NpB₂O₆ in C2; r²SCAN+rVV10; energy above hull: 0.0 meV/atom; cohesive energy: 6.61 eV/atom; density: 5.26 g/cm³; formation energy with spin-orbit coupling: -2.768 eV/atom
ZnPdCaSi₂ in I4̄m2; r²SCAN; electrons per atom (filled shells, Pd 4d): 9.4; band centre from the Fermi level (filled shells, Pd 4d): -3.71 eV; electrons per atom (filled shells, Zn 3d): 9.9; band centre from the Fermi level (filled shells, Zn 3d): -7.71 eV; electrons per atom (filled shells, Si 3p): 3.5; band centre from the Fermi level (filled shells, Si 3p): -3.23 eV
Ce2Br5Cl in Pm; r²SCAN+U shifted to the HSE06 gap; refractive index at 589 nm (at 26° from c): 1.90; refractive index at 589 nm (at 55° from a): 1.92; refractive index at 589 nm (along b): 1.96
Zn₆AgTi₅ in Immm; r²SCAN; field gradient Vzz (Ag): 4.88 ×10²¹ V/m²; field gradient's asymmetry (Ag): 0.32